First-principles data

Compound, Space group, Case, Functional, Remark, Result
SrScCuTe3, P21/m, "(010) surface, 8.4 Å film", LDA, -, "theoretical direct gap Eg,dir 1.201 eV"
GeLaNNi2(100) surface, "Cmcm, no. 63", 5.5-Å-thick slab, HSE06, doubtful: it includes the strain energy of another functional's geometry, specific surface energy 1.70 J/m2